Calculated properties

compound  system  functional  remark  E<sub>B</sub>(Hf 4f7/2) (adsorbate-free surface E<sub>vac</sub> = 0, calibrated to one experimental line) [eV]
clean (-111)-oriented monoclinic HfO<sub>2</sub> surface  surface Hf atom (bonded to 7 O, and to Cl of the adsorbate; 1.5 Å below the adsorbate-free surface's top heavy atom) beside the adsorbed product of the step HfCl3* → HfCl2* + Cl* (earlier: HfCl4 dissociates at its bond to Cl), coverage 0.76 per nm²  PBEsol ΔSCF on r2SCAN+rVV10 geometries  its lab check passed, but had no case like this; its calibration, in a metal, may not carry over; the product may have lower forms; less sure for a transition metal in a compound  21.27